- Cu5Si [P-62m], -2% uniaxial strain along [11-20]: HSE06 density of electronic states g(E) within roughly 0.2 eV on either side of the Fermi level 0.224 states/eV per atom, energy difference ΔE with respect to the unstrained lattice 0.415 meV atom⁻¹, uniaxial stress (tension positive) -0.055 GPa
- cubic perovskite FeSrO3, ε_[001] = +4.5%, uniaxial: PBEsol density of electronic states g(E) within roughly 0.2 eV on either side of the Fermi level 0.224 states/eV per atom, spin polarization near the Fermi level -29.37 %, largest local magnetic moment (spin contribution) 2.711 Bohr magnetons, energy difference ΔE with respect to the unstrained lattice 14.65 meV atom⁻¹, uniaxial stress (tension positive) 9.015 GPa; vs experimental value: unstrained FeSrO3 (perovskite, Pm-3m): ordered moment = 2.7 μB (for Fe, 77 K, helical spin structure)
- Pt5Zn [Cmmm]: BLYP density of electronic states g(E) within roughly 0.2 eV on either side of the Fermi level 0.992 states/eV per atom
- MoSi2-type ZnTi2: HISS density of electronic states g(E) within roughly 0.2 eV on either side of the Fermi level 0.451 states/eV per atom, average Fermi velocity 4.715 10⁵ m/s